Simulation summary

[r²SCAN+rVV10] LiAgPdBr₆ (P-31c): silver 4d occupation number per atom = 9.8, band center ε_4d − E_VBM of occupied Ag states = -2.71 eV, palladium 4d occupation number per atom = 8.6, band center ε_4d − E_VBM of occupied Pd states = -3.69 eV, bromine 4p occupation number per atom = 5.4, band center ε_4p − E_VBM of occupied Br states = -2.14 eV
[r2SCAN] Ca3ZnO4 (Cmmm): ΔH_f = -2.7 eV/atom
[r²SCAN+U] BiMn₃(BO₃)₄ (C2): hole eff. mass (4° from c) = 1.5 m_0, effective mass of holes in the b direction = 9.2 m_0, m_h* (4° from a*) = 12 m_0
[r²SCAN+U+rVV10] Rb3VCl7 (P4/mbm): shortest V–Cl bond length = 2.30 Å, shortest Rb–Cl bond length = 3.29 Å